At the r2SCAN+rVV10 level, the (101) surface of Zr5Ru4Ni (space group P4/mmm) (9.5 Å film) shows a computed band gap of 0.00 eV. According to r2SCAN+SOC, Pd5Au2Zn2 (space group C2/m) has a N(E) within ~0.4 eV of EF of 0.467 states/eV per atom. According to HISS, a 2D form of PbCdSn2S4 (space group Pm) (number of layers: 1) has a CBM effective mass of 0.15 m_e. According to MACE-MPA-0 (machine-learned potential), the Li3Ba2TaN4 (001) surface (space group C2/c) (film 4.8 angstroms in thickness) has a surface energy γ of 0.63 J/m2. According to r2SCAN+SOC, a neutral Mo vacancy (14-fold site) in ZrTa5Mo6 (space group C2/m) (24-atom cell, from the pure elements) (remark: doubtful: it includes the strain energy of another functional's geometry) has a formation energy of 2.89 eV. At the MGGAC level, a (001) film of YAl (about 11 Å thick, with Si for the outermost Al) shows a N(E) within ~0.2 eV of EF of 0.750 states/eV per atom. According to MS0, SrZrO3 (space group Pnma) has a median optical excitation energy of 8.945 eV. At the r2SCAN level, the (010) surface of BaSrGe2 (space group Pmc21) (6.3 Å film) shows a mean distance to the closest neighbouring atom of 2.853 Å, a geometric slab thickness excluding atomic radii of 4.962 Å and a minimum interatomic distance of 2.612 Å. At the HSE12s level, the (10-10) surface of La2Pd6Al (space group P-3m1) (19.8 Å film) (remark: doubtful: it includes the strain energy of another functional's geometry) shows a surface energy γ of 1.25 J/m2. According to SOGGA, a copper-on-nickel substitution (CuNi) (site 1 of 2) in RuPtNi2Al4 (space group P4/mmm) (1 of 8 replaced) has a N(E) within ~0.4 eV of EF of 0.376 states/eV per atom. According to r2SCAN, the neutral zirconium vacancy (VZr) (site 1 of 3) in Hf2Zr4CN5 (space group Pmmm) (supercell size: 48 atoms) has a N(E) within ~0.4 eV of EF of 0.272 states/eV per atom. According to HSE06, the InAl3As3Sb (11-20) surface (space group P3m1) (film 10.4 angstroms in thickness) has a surface energy γ of 0.54 J/m2. According to PBEsol, the Fe2Sb3 (10-11) surface (space group R-3c) (film 10.4 angstroms in thickness) has a mean distance to the closest neighbouring atom of 2.476 Å, a geometric slab thickness excluding atomic radii of 9.267 Å and a minimum interatomic distance of 2.442 Å. According to PBEsol, Mg3Cd3S5Se (space group Pm) has a computed largest energy gap near the Fermi level of 1.486 eV and a computed occupied-unoccupied gap of 1.486 eV. According to PBEsol, AgSn5 (space group Fmmm) has an a-axis lattice constant of 9.539 Å, a lattice parameter b of 9.547 Å and a c of 13.58 Å. At the r2SCAN+D3(BJ) level, a 2D form of Hf2S2SeTe (space group Pm) (number of layers: 1) shows a cleaving energy of 0.31 J/m2.